DFT results

## CrBaS2 (P4/nmm), Ba-site La, 1 in 8
r²SCAN+rVV10 results
computed largest gap near E_F: 0.364 eV
computed electronic gap between occupied and empty levels: 0.000 eV

## Ge (P-3m1), substitutional vanadium dopant, 1 in 36
r2SCAN results
remark: doubtful: the moment doesn't fit the electron count, so bands are partly filled on this k-mesh
computed largest gap near E_F: 0.272 eV
computed electronic gap between occupied and empty levels: 0.000 eV

## trigonal NbLiO3, Li-site Cu, 12.5% Cu
evGW0@PBEsol results
computed largest gap near E_F: 3.582 eV
computed electronic gap between occupied and empty levels: 3.582 eV
experimental value: undoped NbLiO3 (R3c): band gap 4.19 eV (ultraviolet reflectivity)

## ilmenite-type SnCdO3
WC results
computed largest gap near E_F: 1.152 eV
computed electronic gap between occupied and empty levels: 1.152 eV
experimental value: band gap 3.07 eV (ilmenite)